Calculated properties

Task: estimate the MACE-MPA-0 (machine-learned potential) result for the (100) surface of Hf4TiC5 (I4/m) (10.8 Å film).
Answer: surface energy γ 2.61 J/m²

Q: What does PET-OMat-S (machine-learned potential) give for a (001)-oriented YIrGa surface (Pnma) (7.7 Å thick)?
A: The surface energy γ is 1.29 J/m².